Calculated properties

1. MgAg2SnS4 (I-42m): HSE06 hybrid DFT (remark: doubtful: it includes the strain energy of another functional's geometry) E_form -0.65 eV/atom